DFT results

GFN1-xTB (tight binding) run on monoclinic Si₇C [Cm, monoclinic] finished: volume = 19.0 Å³ per atom
DFT-PBEsol run on WS₂, isolated sheet, in-plane uniaxial ε = +2%, ⊥ shortest lattice translation, other dimensions kept constant (remark: without LO-TO splitting) finished: highest zone-center phonon = 433 cm⁻¹
rSCAN run on orthorhombic Si₃CGe₂ [Imm2, orthorhombic] finished: density of states within about 0.2 eV of the Fermi level = 0.069 states/eV per atom
DFT-PBE run on cubic RuRhAl₂ [Fm3̄m, cubic] finished: formation energy = -0.88 eV per atom
DFT (LDA) run on α-WB [I4₁/amd, tetragonal], (001) biaxial strain, ε = -2% finished: strain normal to the (001) plane = 1.849 %
DFT-PBEsol run on orthorhombic Zr₂CN [Imma, orthorhombic] finished: formation energy = -1.50 eV per atom
SevenNet-l3i5 (machine-learned potential) run on LiBaBiTeO6 [F-43m] finished: formation energy = -1.59 eV per atom
DFT-PBE run on tetragonal In₂GaAlSb₄ [P4̄m2, tetragonal] finished: elastic constant C44 = 29.23 GPa, Poisson's ratio (Hill average) = 0.266, Vickers hardness (empirical estimate) = 3.445 GPa, longitudinal speed of sound in a polycrystal = 3.753 km/s, transverse speed of sound in a polycrystal = 2.119 km/s, elastic Debye temperature = 218.3 K
LAK run on orthorhombic TaSiCSn [Pmm2, orthorhombic] finished: calculated band gap = 0.00 eV
DFT-PBEsol run on γ-MgH₂ [Pbcn, orthorhombic], +2% biaxial strain parallel to (001), zero out-of-plane strain finished: hole mass (harmonic mean over directions) = 0.990 m_e
GW (G0W0@PBE) run on cubic SrSnO₃, uniaxial strain ε = -2% along [111] finished: calculated band gap = 2.45 eV; vs experiment: unstrained SrSnO3 (orthorhombic perovskite, Pnma): band gap 4.27 eV (indirect)
DFT-PBE run on In8P5Sb3 [Pm] finished: lattice constant a = 8.803 Å, lattice constant b = 4.387 Å, lattice constant c = 12.43 Å, density = 4.978 g/cm³, mean distance to the nearest neighbour = 2.634 Å, β of the conventional cell = 90.18 °